DFT results

compound & symmetry & case & functional & result \\
\hline
Ca$_{8}$Cu$_{3}$Ni & Pm & - & PET-OMat-S (machine-learned potential) & v$_{t}$ (polycrystal) 2.123 km s⁻¹; Debye characteristic temperature from elastic data 228.0 K \\
MnFeCo3Ni3 & Pmmm & Mg substituting for Mn, 1 in 4 & r²SCAN & electronic density of states near the Fermi level (within about 0.4 eV) 0.691 states/eV per atom; spin polarisation in the vicinity of the Fermi level -56.80 %; total spin moment per cell 51.21 μB; largest single-site spin moment (m$_{max}$) 3.495 μB \\
Pb3S2Se & P21/m & - & HSE06 & calculated direct band gap 0.850 eV \\
TaWSSe$_{3}$ & P3m1 & $\mathrm{Sc_{W}}$ defect (next to 6 Se), site fraction 1/6 & HSE06+D3(BJ) & energy of substitution -0.57 eV \\
Ru2Co5Ni3 & P3m1 & - & PET-OMat-S (machine-learned potential) & G$_{Hill}$ 96.64 GPa; E$_{VRH}$ 249.8 GPa; single-crystal elastic constant C11 350.3 GPa; single-crystal elastic constant C12 150.2 GPa; single-crystal elastic constant C13 115.9 GPa; single-crystal elastic constant C33 341.5 GPa \\
Rh$_{4}$NiZn & C2/m & (010) face, t$_{film}$ = 11.8 Å & r²SCAN & E$_{vac}$ − E$_{F}$ 4.26 eV \\
CaCdI4 & C2/m & sheet, 1 layer & r2SCAN+D3(BJ)+SOC & calculated direct band gap 2.861 eV \\
TiNiGe & P-62m & - & PET-OMat-S (machine-learned potential) & G$_{Hill}$ 70.51 GPa; E$_{VRH}$ 183.4 GPa; single-crystal elastic constant C11 235.7 GPa; single-crystal elastic constant C12 101.6 GPa; single-crystal elastic constant C13 124.4 GPa; single-crystal elastic constant C33 204.9 GPa \\